Calculated properties

monoclinic YAl3N4 (space group Cm, monoclinic), Si-for-Y substitution, an ordered alloy, in the growth that favours it most, with chemical potentials relative to the elements of -0.15 eV for Si and -1.69 eV for Y; r2SCAN with HSE06 band edges + a hydrogenic model with r2SCAN's band mass (remark: the host itself is unstable; the chemical potentials are unsure; not checked against measurements); defect formation energy ΔHD,q (q = 0, EF = EV): -1.26 eV
elementary step cyclo[C(CHCH3)CHCHCHCH]* → cyclo[C(CHCH2)CHCHCHCH]* + H* on the Al/Ir-terminated IrAl(110) surface; r2SCAN+rVV10//rev-vdW-DF2 (remark: the same calculation in rev-vdW-DF2 missed its lab check); activation barrier relative to the adsorbed reactant: 0.47 eV; apparent activation barrier, referenced to the gas-phase reactant: -2.34 eV
cleavage of hydrogen from surface-bound CHNH2, with CHNH and H both staying adsorbed, on TaSi2(10-12) terminated by silicon; RPBE//rev-vdW-DF2 (remark: not checked against measurements; the surface itself rearranges); energy change of the surface reaction, each species adsorbed on its own: -0.20 eV
Ca-substituted polar orthorhombic Hf0.5Zr0.5O2 with Ca on 3.12% of cation sites and 1.56% of the O sites vacant to compensate it, (001) film at -2% biaxial strain, one quasi-random Zr16Hf15CaO63 cell, lowest unconstrained path found for polarization reversal in 32 formula units; HSE06 on r2SCAN+rVV10 geometries (remark: not checked against measurements; the path passes a structure below both polar states); polarisation switching barrier: 31.7 meV per formula unit